Computed values

CCSD(T)//PBE0-D3(BJ) run on the gas-phase reaction SiMe3F → SiMe2F + Me finished: BDE_298 = 396.6 kJ/mol